DFT results

| Compound | System | Method | Remark | Result |
|---|---|---|---|---|
| freestanding (001)-oriented tetragonal HfO2 (P42/nmc) thin film with a thickness of 6 cation layers | clean slab, indexed to a 3.6 × 3.6 × 5.2 Å bulk cell | r2SCAN+rVV10 | this method missed its lab check | interlayer relaxation between cation layers 1 and 2 relative to the bulk (numbered from the surface, averaged over both faces) 2.2 %; interlayer relaxation between cation layers 2 and 3 relative to the bulk (numbered from the surface, averaged over both faces) 0.8 %; interlayer relaxation between cation layers 3 and 4 relative to the bulk (numbered from the surface, averaged over both faces) 0.6 % |
| Pca2_1 ZrO2 (011) slab in vacuum (16 cation layers) | without surface passivation, polar axis along [001], surfaces designated by the film's polarization as cut | r2SCAN+rVV10 | this method missed its lab check; the film left that phase as it relaxed, and what it became depends on the search | relative change in interlayer spacing from the bulk value for cation layers 1 and 2 (layer 1 at the positive face of the polarisation) -36.4 %; relative change in interlayer spacing from the bulk value for cation layers 2 and 3 (layer 1 at the positive face of the polarisation) 38.8 %; relative change in interlayer spacing from the bulk value for cation layers 3 and 4 (layer 1 at the positive face of the polarisation) -26.7 %; relative change in interlayer spacing from the bulk value for cation layers 4 and 5 (layer 1 at the positive face of the polarisation) 30.1 %; relative change in interlayer spacing from the bulk value for cation layers 5 and 6 (layer 1 at the positive face of the polarisation) -22.6 %; relative change in interlayer spacing from the bulk value for cation layers 6 and 7 (layer 1 at the positive face of the polarisation) 26.5 % |
| Pca2_1 Hf0.5Zr0.5O2 (101) slab in vacuum (8 cation layers) | unpassivated surfaces, +3% equibiaxial strain, polar direction c, Hf and Zr ordered in alternate layers | r2SCAN+rVV10 | this method missed its lab check; it may have no barrier to the lower form; only metastable | relative change in interlayer spacing from the bulk value for cation layers 1 and 2 (layer 1 at the positive face of the polarisation) -30.0 %; relative change in interlayer spacing from the bulk value for cation layers 2 and 3 (layer 1 at the positive face of the polarisation) 16.6 %; relative change in interlayer spacing from the bulk value for cation layers 3 and 4 (layer 1 at the positive face of the polarisation) -8.1 %; relative change in interlayer spacing from the bulk value for cation layers 4 and 5 (layer 1 at the positive face of the polarisation) 2.0 %; relative change in interlayer spacing from the bulk value for cation layers 5 and 6 (layer 1 at the positive face of the polarisation) -1.6 %; relative change in interlayer spacing from the bulk value for cation layers 6 and 7 (layer 1 at the positive face of the polarisation) 0.0 % |
| free-standing wz-AlN(10-10) (bulk space group P6_3mc, thickness of 8 cation layers) | clean surface | r2SCAN+rVV10 | this method missed its lab check | interlayer relaxation between cation layers 1 and 2 relative to the bulk (numbered from the surface, averaged over both faces) -2.7 %; interlayer relaxation between cation layers 2 and 3 relative to the bulk (numbered from the surface, averaged over both faces) -0.4 %; interlayer relaxation between cation layers 3 and 4 relative to the bulk (numbered from the surface, averaged over both faces) -0.1 %; interlayer relaxation between cation layers 4 and 5 relative to the bulk (numbered from the surface, averaged over both faces) 0.0 % |
| a free-standing (101) film of 4 cation layers cut from anatase (I41/amd) TiO2 | 2×1 cell, with 2 × (O replaced by NH) on each face per 39 Å² cell | r2SCAN+rVV10 | not checked against measurements | interlayer relaxation between cation layers 1 and 2 relative to the bulk (numbered from the surface, averaged over both faces) -1.2 %; interlayer relaxation between cation layers 2 and 3 relative to the bulk (numbered from the surface, averaged over both faces) -0.5 % |